Simulation summary

Rb₂SCl₄IBr in I4mm, No. 107; TM; theoretical minimum direct band gap: 1.719 eV
Sn₅GeSi₃C in Cm, No. 8, at p = 1 GPa; PET-MAD-S 1.6 (machine-learned potential); wavenumber of the lowest-lying optical phonon at the Brillouin zone centre (negative if imaginary): 51.09 1/cm
TaTiRu10 in Imm2; GGA-PBEsol; bulk modulus: 302 GPa
thallium gallium aluminum arsenide TlGa₂Al₃As₆ in P3m1, No. 156; HISS; electron effective mass m*: 0.12 m0
Sc₂AsSe in P6₃/mmc, No. 194, in the Sc₂AsTe lattice; r²SCAN; density of states N(E) averaged over approximately EF ± 0.2 eV: 0.562 states/eV per atom
PbSi5C6 in Pmm2; LDA; polycrystalline transverse sound velocity: 5.545 km/s; elastic-constant Debye temperature TD: 814.3 K
Mg3Ca in Pm-3m; r²SCAN; wavenumber of the lowest-lying optical phonon at the Brillouin zone centre (negative if imaginary): 143.3 1/cm; electron-phonon coupling strength λ: 0.315; electron mean free path at 300 K: 13.43 nm
MnFe₂Ga intermetallic in Fm3̄m, No. 225, in the MnFe₂Si lattice; PBEsol+DMFT; largest persistent d-electron local moment in the paramagnet: 2.321 μB; maximum short-time (τ = 0) d-shell moment: 2.772 μB
GaAl₅SbAs₅ in P3m1, No. 156, under biaxial strain of -4.5% in the (0001) plane, other dimensions fixed; SevenNet-0 (machine-learned potential); wavenumber of the lowest-lying optical phonon at the Brillouin zone centre (negative if imaginary): 33.23 1/cm
barium zirconium nitride BaZrN₂ in I4̄2d, No. 122; mBEEF; directional harmonic mean hole mass ⟨1/mh*⟩⁻¹: 0.844 m0
Mn₂CoAl intermetallic in F4̄3m, No. 216, ε = +1% along [001], all other strain components zero; r²SCAN (remark: without LO-TO splitting); ω_max(Γ): 333 1/cm
molybdenum vanadium nitride MoV₂N in C2/m, No. 12; r²SCAN; cell volume per atom: 11.8 Å³ per atom
CsLiZrBr₄Cl₂ in C2, No. 5; PET-MAD-S 1.6 (machine-learned potential); GH: 5.16 GPa; E_VRH: 13.60 GPa; isotropic Poisson ratio (VRH): 0.317; speed of sound (longitudinal, polycrystalline): 2.448 km/s; polycrystalline transverse sound velocity: 1.267 km/s; elastic-constant Debye temperature TD: 128.3 K
In2B5N6P in R3m; PET-MAD-S 1.6 (machine-learned potential); wavenumber of the lowest-lying optical phonon at the Brillouin zone centre (negative if imaginary): 49.31 1/cm
Mg₅Se₃Te₂ in Imm2, No. 44; GGA-PBEsol; static dielectric constant κ: 7.7
iridium indium sulfide IrInS in Pmn2₁, No. 31; AM05; formation energy: -0.27 eV/atom
CdZn3O4 in R-3m; WC; cell volume per atom: 10.4 Å³ per atom
TaPt5 in Cmmm, at 4 GPa; EAM (force field); cell volume per atom: 15.3 Å³ per atom
Ba3O2S in P-3m1; MACE-MPA-0 (machine-learned potential); GH: 25.47 GPa; E_VRH: 65.47 GPa; elastic stiffness constant C11: 81.20 GPa; elastic stiffness constant C12: 38.05 GPa; elastic stiffness constant C13: 33.05 GPa; elastic stiffness constant C33: 86.78 GPa
magnesium copper zinc oxide MgCuZn₂O₄ in Pmm2, No. 25; LDA; highest spin moment of any atom: 0.557 μB
ruthenium palladium nickel germanide RuPd₂NiGe₂ in P4̄m2, No. 115; r²SCAN; wavenumber of the lowest-lying optical phonon at the Brillouin zone centre (negative if imaginary): 71.86 1/cm
hafnium zirconium carbide HfZr₂C₃ in P3m1, No. 156, (0001)-plane biaxial strain: +1.6%; HSE; cell volume per atom: 16.5 Å³ per atom
rubidium magnesium cadmium arsenide Rb₂MgCdAs₂ in P4̄m2, No. 115; PET-MAD-S 1.6 (machine-learned potential) (remark: without LO-TO splitting); ω_max(Γ): 250 1/cm
Ga₂Al₄N₃As₃ in Cm, No. 8, under uniaxial strain of +0.8% in the [100] direction; HSE; cell volume per atom: 16.1 Å³ per atom